Calculated properties

When the reaction Nb(CH3NCH2)(N(CH3)2)4* → Nb(N(CH3)2)4* + CH3NCH2* on Si-terminated NbSi2(10-12) is calculated with rev-vdW-DF2 (remark: the barrier may be far too high, as the path may not begin at the reactant's lowest pose), the d_TS(Nb-C), breaking bond is 2.70 Å, the abs(ν_imag) at the TS, rigid slab is 431 cm⁻¹, the net adsorbate charge at the transition state from Bader analysis is -1.35 e and the ZPE difference between transition state and initial state is -0.05 eV.